Simulation summary

Compound & Space group & System & Method & Remark & Formation energy from the elements [eV per atom] \\
\hline
AuSn$_5$P$_4$ & I4/mmm & - & HSE06 & doubtful: it includes the strain energy of another functional's geometry & 0.03 \\
HgHI & P1 & two-dimensional (2D) nanosheet, layer number N = 1 & LDA & - & -0.29 \\
Ta$_3$VMn$_2$Os$_2$ & I4mm & - & r2SCAN & - & -0.23 \\
RbBaHgBi & F-43m & - & SCAN & doubtful: it includes the strain energy of another functional's geometry & -0.71 \\
YNiZnSi2 & I-4m2 & - & MACE-MPA-0 (machine-learned potential) & - & -0.66 \\
HfTiNb$_4$Ga$_6$ & C2/m & - & r2SCAN+SOC & doubtful: it includes the strain energy of another functional's geometry & -0.37 \\
Zr$_6$SiGe$_5$ & C2 & - & TPSS & doubtful: it includes the strain energy of another functional's geometry & -0.90 \\
Cr$_3$Rh$_4$ & C2/m & - & SOGGA11 & doubtful: it includes the strain energy of another functional's geometry & -0.06 \\
Hf$_6$ZnSn$_2$ & P-62m & - & MS1 & doubtful: it includes the strain energy of another functional's geometry & -0.33 \\
CaLa$_4$Te$_5$ & I4/mmm & - & PBEsol & - & -1.61 \\
Hf$_3$Ir$_3$Co$_3$Al$_2$In & Imm2 & - & AM05 & doubtful: it includes the strain energy of another functional's geometry & -0.67 \\
Ge$_4$P$_5$N$_3$ & R3 & - & SCAN & doubtful: it includes the strain energy of another functional's geometry & 0.28 \\
SnSbTe$_3$ & P2$_1$/m & - & r2SCAN+rVV10 & - & -0.17 \\
LaCuO$_3$ & Pbcm & - & SevenNet-l3i5 (machine-learned potential) & - & -2.04 \\
In$_2$GaTe$_3$ & C2/m & - & PET-OMat-S (machine-learned potential) & - & -0.27 \\
TaNb$_2$Si$_6$ & C222 & - & HSE06 & - & -0.60 \\
strontium orthostannate & Cmce & - & PBEsol & - & -2.51 \\
Sr2AgZn & Amm2 & - & r2SCAN & - & -0.25 \\
Hf3ZrPd2 & P4mm & - & SCAN+rVV10 & doubtful: it includes the strain energy of another functional's geometry & -0.56 \\
Fe2CoGe & F-43m & - & optB88-vdW & doubtful: it includes the strain energy of another functional's geometry & -0.12 \\
SnGeSi4 & I-4m2 & - & PET-OMat-S (machine-learned potential) & - & 0.09 \\
Ba$_2$Sr$_4$Te$_5$S & P-1 & - & HSE06 & - & -2.01 \\
BaMg$_2$AuSi & I4mm & - & HSE06 & doubtful: it includes the strain energy of another functional's geometry & -0.50 \\
Au3InSb2 & I4/mmm & - & SOGGA & doubtful: it includes the strain energy of another functional's geometry & -0.06 \\